{"compound": "GdPd2Al3(11-21) surface", "space_group": "P6/mmm", "method": "r2SCAN", "work function Φ [eV]": 4.2}
{"compound": "ScPd4Au4(411) surface", "space_group": "I4/mmm", "method": "r2SCAN", "work function Φ [eV]": 4.8}
{"compound": "MgNb2Ru3(10-12) surface", "space_group": "P-3m1", "method": "r2SCAN", "work function Φ [eV]": 4.5}
{"compound": "La2Al7", "space_group": "C2/m", "system": "(20-3) surface", "method": "r2SCAN", "work function Φ [eV]": 3.6}
{"compound": "HfZr4C4", "space_group": "P-1", "system": "(113) surface", "method": "r2SCAN", "work function Φ [eV]": 3.4}
{"compound": "Hf2TaSi2(211) surface", "space_group": "P4/mbm", "method": "r2SCAN", "work function Φ [eV]": 4.1}
{"compound": "Zr2TaSi2(310) surface", "space_group": "P4/mbm", "method": "r2SCAN", "work function Φ [eV]": 4.0}
{"compound": "La2Rh3Cu(11-23) surface", "space_group": "R-3m", "method": "r2SCAN", "work function Φ [eV]": 3.1}
{"compound": "LaRu3B2(10-10) surface", "space_group": "P6/mmm", "method": "r2SCAN", "work function Φ [eV]": 2.6}
{"compound": "HfTiAs(210) surface", "space_group": "Pnma", "method": "r2SCAN", "work function Φ [eV]": 3.7}
{"compound": "L21 Ru2VGe(211) surface", "method": "r²SCAN+rVV10", "work function Φ [eV]": 4.4}
{"compound": "ZrPt2Cu(100) surface", "space_group": "Pmmn", "method": "r2SCAN", "work function Φ [eV]": 4.4}
{"compound": "Ta6W3Re(010) surface", "space_group": "P21/m", "method": "r2SCAN", "work function Φ [eV]": 4.8}
{"compound": "α-ThSi2-type LaSi2(103) surface", "space_group": "I41/amd", "method": "r2SCAN", "work function Φ [eV]": 4.0}
{"compound": "CoIr4(110) surface", "space_group": "I4/m", "method": "r2SCAN", "work function Φ [eV]": 4.7}
{"compound": "RaNi2Zn", "space_group": "Pmma", "system": "(001) surface, no spin", "method": "r2SCAN", "work function Φ [eV]": 2.0}